crystal, space group, case, method, remark, ρ(300 K) [μΩ-cm], experiment
Pd2BaSi, "R-3m, no. 166", on the lattice of BaPd2Ga, PBEsol, -, 18.9, -
Sn4PtPd, "P4/mmm, no. 123", -, PBEsol, -, 12.3, -
Zr2NiSi2, P4/mbm, -, PBEsol, -, 60.3, -
Al3RhCa2, "R-3m, no. 166", -, PBEsol, -, 20.2, -
TaTiSi4, Amm2, on the lattice of ZrTiSi4, r2SCAN, -, 45.8, -
rock-salt HfC, Fm-3m, -, r2SCAN, -, 13.3, resistivity 37 μΩ cm (cubic (A1))
ZrSi2, "P6_422, no. 181", -, r2SCAN, -, 25.8, ZrSi2 (Cmcm): resistivity 35 μΩ cm
Cu6WTi2, "P6/mmm, no. 191", -, PBEsol, -, 16.7, -
V2WN, "C2/m, no. 12", -, r2SCAN, -, 25.6, -
Zr3C2As, "P6_3/mmc, no. 194", -, r2SCAN, -, 27.8, -
Al6CuRu, "Fm-3m, no. 225", -, r2SCAN, -, 21.5, -
Cu2YMg, "P6_3/mmc, no. 194", -, r2SCAN, -, 25.7, -
Al2Ti, "Cmcm, no. 63", on the lattice of MoAl2, PBEsol, -, 21.7, -
GaZn2Rh4Ti, "P4/mmm, no. 123", -, r2SCAN, -, 7.5, -
Al3GaSc3Ge2, "P-62m, no. 189", -, r2SCAN, -, 49.3, -
CuPtW, "P4/nmm, no. 129", -, r2SCAN, -, 12.1, -
IrLaAsO, "P4/nmm, no. 129", -, PBEsol, -, 59.0, -
Pt3Nb, "P6_3/mmc, no. 194", -, PBEsol, -, 43.3, -
InHfTaC, "P-6m2, no. 187", on the lattice of TaNbInC, r2SCAN, -, 24.8, -
Ir2TaMg, "I4/mmm, no. 139", -, PBEsol, -, 12.1, -
CuLi2, "I4/mmm, no. 139", -, r2SCAN, -, 9.5, -
Zr2Mo3Al, R-3m, on the lattice of Zr2V3Al, r2SCAN, -, 18.2, -
ZrHfGe2Sb2, P4mm, -, PBEsol, -, 19.4, -
IrRuZrSc, "F-43m, no. 216", -, r2SCAN, -, 15.0, -
ZrTaB4, Immm, -, PBEsol, -, 6.2, -
Rh6TaV, "P4/mmm, no. 123", -, r2SCAN, -, 10.3, -
V6C3N2, "C2/m, no. 12", on the lattice of Ti6C3N2, r2SCAN, -, 49.1, -
AlB2-type TaB2, -, -, r2SCAN, doubtful: two programs disagree under PBEsol, 12.2, resistivity 32.5 μΩ cm (300 K)
IrMoWTi, "F-43m, no. 216", -, r2SCAN, -, 48.7, -
AlGaZn3, "P6_3mc, no. 186", -, PBEsol, -, 8.0, -
Ga2ZnPd2Y, "P-3m1, no. 164", -, r2SCAN, -, 25.4, -
CuLa2O2, "I4/mmm, no. 139", on the lattice of La2ZnO2, PBEsol, doubtful, 71.8, -